Calculated properties

| Crystal | Symmetry | Method | Result |
|---|---|---|---|
| Au₂Gd₅Sb | No. 140 | r²SCAN | first-neighbor distance r(Au–Au) 2.93 Å; Gd–Au nearest-neighbor distance 3.07 Å; Gd–Sb nearest-neighbor distance 3.31 Å |
| AlCa₂Ba | No. 123 | r²SCAN | Ca–Al nearest-neighbor distance 3.26 Å; first-neighbor distance r(Ba–Ba) 3.83 Å |
| Ni₂PuSrP₂ | No. 164 | r²SCAN | Ni–P nearest-neighbor distance 2.27 Å; Pu–Ni nearest-neighbor distance 2.95 Å; Sr–P nearest-neighbor distance 3.17 Å |
| NiFe₅V₆ | No. 71 | r²SCAN | V–Fe nearest-neighbor distance 2.51 Å; V–Ni nearest-neighbor distance 2.55 Å |
| MnMg₃₀CaO₃₂ | No. 123 | r2SCAN+U | Mg–O nearest-neighbor distance 2.01 Å; Mn–O nearest-neighbor distance 2.06 Å; Ca–O nearest-neighbor distance 2.18 Å |
| ordered Ni₃Sn₀.₇₅Si₀.₂₅ | No. 123 | r²SCAN | first-neighbor distance r(Ni–Ni) 2.42 Å; Ni–Si nearest-neighbor distance 2.42 Å; Ni–Sn nearest-neighbor distance 2.58 Å |
| NiSrLi₂H₈ | No. 164 | r²SCAN | Ni–H nearest-neighbor distance 1.48 Å; Li–H nearest-neighbor distance 1.85 Å; Sr–H nearest-neighbor distance 2.62 Å |
| TiCeGe | No. 139 | r²SCAN | Ti–Ge nearest-neighbor distance 2.78 Å; Ce–Ge nearest-neighbor distance 3.08 Å |
| ScAgIn | P-62m | r²SCAN | Ag–In nearest-neighbor distance 2.80 Å; Sc–Ag nearest-neighbor distance 2.99 Å |
| Sr2PdIn8 | P4/mmm | r²SCAN | Pd–In nearest-neighbor distance 2.82 Å; first-neighbor distance r(In–In) 2.99 Å; Sr–In nearest-neighbor distance 3.34 Å |
| C₁₅H₁₉NO₅ | No. 2 | r2SCAN+rVV10 | H–O nearest-neighbor distance 0.97 Å; C–H nearest-neighbor distance 1.08 Å; C–O nearest-neighbor distance 1.22 Å; O–N nearest-neighbor distance 1.22 Å; first-neighbor distance r(C–C) 1.38 Å |
| Zn₆Au₅Pt | No. 71 | r²SCAN | Pt–Zn nearest-neighbor distance 2.64 Å; Au–Zn nearest-neighbor distance 2.69 Å |